According to r2SCAN+rVV10, Pt2Zn3Sn2 [P6_3/mmc] has a density ρ of 10.91 g cm⁻³, a formation energy ΔEcp relative to the most competing phases of -25 meV per atom, a cohesive energy of 3.93 eV per atom and a DOS at the Fermi level of 0.25 per eV per atom.
According to DFT (r2SCAN), Bi4MgO9 [P2/c] has a density ρ of 8.38 g cm⁻³, a formation energy ΔEcp relative to the most competing phases of 68 meV per atom and a cohesive energy of 3.90 eV per atom.
At the DFT (r2SCAN) level, Li2ZnF4 [Imma] shows a density ρ of 3.58 g cm⁻³, a formation energy ΔEcp relative to the most competing phases of 11 meV per atom and a cohesive energy of 4.06 eV per atom.
At the r2SCAN+U level, Mg3MnO4 [Cmmm] shows a density ρ of 4.08 g cm⁻³ and a formation energy ΔEcp relative to the most competing phases of 21 meV per atom.
At the DFT (r2SCAN) level, GaAsO4 [P2_1/c] shows a density ρ of 6.08 g cm⁻³, a formation energy ΔEcp relative to the most competing phases of 23 meV per atom and a cohesive energy of 4.47 eV per atom. Experimentally, GaAsO4 (hexagonal, P3121) has a density of 4.2 g/cm³ (calculated from X-ray cell).
At the DFT (r2SCAN) level, CaMnO3 [Pnma] shows a density ρ of 4.64 g cm⁻³, a formation energy ΔEcp relative to the most competing phases of 6 meV per atom and a cohesive energy of 5.38 eV per atom.
According to DFT (r2SCAN), HfGeTe3 [Pnma] has a density ρ of 6.29 g cm⁻³, a formation energy ΔEcp relative to the most competing phases of 30 meV per atom and a cohesive energy of 4.00 eV per atom.
According to DFT (r2SCAN), Sc2MnH6 [Fm-3m] has a density ρ of 3.65 g cm⁻³, a formation energy ΔEcp relative to the most competing phases of 6 meV per atom, a cohesive energy of 3.34 eV per atom and a DOS at the Fermi level of 0.36 per eV per atom.
According to r2SCAN+U, Sr2FeAlO6 [Fm-3m] has a density ρ of 5.44 g cm⁻³, a formation energy ΔEcp relative to the most competing phases of 59 meV per atom and a DOS at the Fermi level of 0.07 per eV per atom.
According to DFT (r2SCAN), TlV3O9 [C2/c] has a density ρ of 3.69 g cm⁻³, a formation energy ΔEcp relative to the most competing phases of 10 meV per atom and a cohesive energy of 5.36 eV per atom.
At the DFT (r2SCAN) level, NbNi4Ag [F-43m] shows a density ρ of 9.67 g cm⁻³, a formation energy ΔEcp relative to the most competing phases of 71 meV per atom and a DOS at the Fermi level of 0.54 per eV per atom.
At the DFT (r2SCAN) level, HfTaC [Pnma] shows a density ρ of 13.77 g cm⁻³, a formation energy ΔEcp relative to the most competing phases of 74 meV per atom, a cohesive energy of 7.99 eV per atom and a DOS at the Fermi level of 0.46 per eV per atom.
According to r2SCAN+U, HfV2O6 [Pmn21] has a density ρ of 6.48 g cm⁻³ and a formation energy ΔEcp relative to the most competing phases of 50 meV per atom.
At the r2SCAN+rVV10 level, HgZnPb2Sb4 [I-4] shows a density ρ of 7.09 g cm⁻³, a formation energy ΔEcp relative to the most competing phases of 114 meV per atom, a cohesive energy of 2.40 eV per atom and a DOS at the Fermi level of 0.119 per eV per atom.
According to DFT (r2SCAN), Li4Ca3P4 [Immm] has a density ρ of 2.31 g cm⁻³, a formation energy ΔEcp relative to the most competing phases of -1 meV per atom and a cohesive energy of 3.47 eV per atom.
At the r2SCAN+U level, GaVO4 [Cmcm] shows a density ρ of 4.46 g cm⁻³ and a formation energy ΔEcp relative to the most competing phases of -14 meV per atom.
According to r2SCAN+rVV10, Cs2SiSe3 [C2/m] has a density ρ of 4.05 g cm⁻³, a formation energy ΔEcp relative to the most competing phases of -33 meV per atom and a cohesive energy of 3.60 eV per atom.
According to r2SCAN+U, Na3CuFe2O6 [C2/m] has a density ρ of 4.51 g cm⁻³ and a formation energy ΔEcp relative to the most competing phases of 16 meV per atom.
At the rev-vdW-DF2 level, Nb2N [P-3m1] shows a density ρ of 8.11 g cm⁻³, a formation energy ΔEcp relative to the most competing phases of 127 meV per atom and a DOS at the Fermi level of 0.40 per eV per atom. In experiments on Nb2N (phase not stated), the density is 8.231 g/cm³ (X-ray density).
According to DFT (r2SCAN), FeSi-type CoSi has a density ρ of 6.86 g cm⁻³ and a DOS at the Fermi level of 0.14 per eV per atom. In experiments on it, the density is 6.6 g/cm³ (cubic).
At the vdW-DF3-opt2 level, Ta2NbMoTe8 [Imm2] shows a density ρ of 8.41 g cm⁻³, a formation energy ΔEcp relative to the most competing phases of 31 meV per atom and a DOS at the Fermi level of 0.76 per eV per atom.
According to DFT (r2SCAN), MnAl2Si [P42/mnm] has a density ρ of 3.76 g cm⁻³, a formation energy ΔEcp relative to the most competing phases of 86 meV per atom and a cohesive energy of 3.93 eV per atom.
At the r2SCAN+U level, AgMn2(PO4)2 [P-1] shows a density ρ of 4.14 g cm⁻³ and a formation energy ΔEcp relative to the most competing phases of 12 meV per atom.
According to DFT (r2SCAN), Mo2Ga2C [P6_3/mmc] has a density ρ of 7.89 g cm⁻³, a formation energy ΔEcp relative to the most competing phases of 22 meV per atom, a cohesive energy of 5.06 eV per atom and a DOS at the Fermi level of 0.35 per eV per atom.